First-principles data

* La2PdSiO6 (space group P4/mmm): SevenNet-0 (machine-learned potential) minimum optical phonon frequency ω_min at the Γ point (imaginary modes negative) -246.5 1/cm
* In2GaSb3 (space group Imm2): PET-MAD-S 1.6 (machine-learned potential) minimum optical phonon frequency ω_min at the Γ point (imaginary modes negative) 48.14 1/cm